DFT results

r2SCAN predicts that tetragonal GdCo2B2C (space group I4/mmm, no. 139) has a magnetic moment of 0.00 μ_B/atom.
r2SCAN gives tetragonal LaNi4Pd8 (space group I4/mmm, no. 139) a magnetic moment of 0.36 μ_B/atom.
r2SCAN predicts that La2Fe6Co6P7 (space group P-6) has a magnetic moment of 0.18 μ_B/atom.
r²SCAN+rVV10 predicts that rhombohedral Tl4CrPu3S8 (space group R-3m, no. 166) has a magnetic moment of 1.12 μ_B/atom.
r2SCAN predicts that orthorhombic La3ZnSi2 (space group Pnma, no. 62) has a magnetic moment of 0.16 μ_B/atom.
r2SCAN predicts that La3LuCu2O8 (space group P4mm) has a magnetic moment of 0.00 μ_B/atom.
r²SCAN+rVV10 gives trigonal Cs3Ag2PuCl9 (space group P-3m1, no. 164) a magnetic moment of 0.00 μ_B/atom.
r2SCAN gives orthorhombic CrMnB (space group Fddd, no. 70) a magnetic moment of 0.00 μ_B/atom.
r2SCAN predicts that Ti5NbCo4 (space group P4/mmm) has a magnetic moment of 0.35 μ_B/atom.
r2SCAN gives W3Mo4Cr (space group P4/mmm) a magnetic moment of 0.03 μ_B/atom.
r2SCAN predicts that orthorhombic LaGdZr2O7 (space group Imma, no. 74) has a magnetic moment of 0.00 μ_B/atom.
r2SCAN gives tetragonal HfFeIr4Zn2 (space group P4/mmm, no. 123) a magnetic moment of 0.53 μ_B/atom.
r²SCAN+U predicts that Co2PaO6 (space group P-31m) has a magnetic moment of 0.00 μ_B/atom.
r²SCAN+U gives trigonal PbInMoF6 (space group P-31c, no. 163) a magnetic moment of 0.33 μ_B/atom.
r2SCAN gives orthorhombic Gd2YMg3Rh2Cu (space group Amm2, no. 38) a magnetic moment of 1.67 μ_B/atom.
r²SCAN+U predicts that orthorhombic Na6Fe2(CO3)4(SO4) (space group Fddd, no. 70) has a magnetic moment of 0.00 μ_B/atom.
r²SCAN+rVV10 gives rhombohedral YScTe2 (space group R3m, no. 160) a magnetic moment of 0.00 μ_B/atom.
r2SCAN gives monoclinic Fe2PdPt8 (space group C2/m, no. 12) a magnetic moment of 0.87 μ_B/atom.
r2SCAN predicts that monoclinic Cr2Mn4Zn3C3 (space group C2/c, no. 15) has a magnetic moment of 0.00 μ_B/atom.
r2SCAN gives orthorhombic Cr5CoIr6 (space group Immm, no. 71) a magnetic moment of 0.00 μ_B/atom.
r2SCAN gives monoclinic La3NiSn3 (space group C2/m, no. 12) a magnetic moment of 0.14 μ_B/atom.
r2SCAN gives TaMnP (space group P21/m) a magnetic moment of 0.21 μ_B/atom.
r²SCAN+U predicts that triclinic VWO4 (space group P-1, no. 2) has a magnetic moment of 0.00 μ_B/atom.
r²SCAN+U predicts that monoclinic SrMnTaO5 (space group C2/c, no. 15) has a magnetic moment of 0.00 μ_B/atom.